Calculated properties

| Compound | Space group | System | Functional | Remark | Axial stress under uniaxial loading (tensile positive) [GPa] |
|---|---|---|---|---|---|
| orthorhombic Fe1 Mn1 Ni9 Pt1 | Amm2, No. 38 | +4.5% uniaxial strain along [100] | GGA-PBEsol | doubtful | 7.738 |
| monoclinic ordered Si₀.₅Ge₂.₅N₄ | Pm, No. 6 | +2.4% uniaxial strain along [010], other dimensions held | GGA-PBE | - | 9.080 |
| orthorhombic Hf2 Mg1 O5 | Cmcm, No. 63 | +2.25% uniaxial strain along [001], other dimensions held | GGA-PBEsol | - | 5.441 |
| BaSrTa2O6 | Amm2 | +2.4% uniaxial strain along [100], other dimensions held | GGA-PBE | - | 7.282 |
| orthorhombic Au1 Pd1 Sb4 Sn4 | C222, No. 21 | -1.2% uniaxial strain along [010] | GGA-PBEsol | - | -0.907 |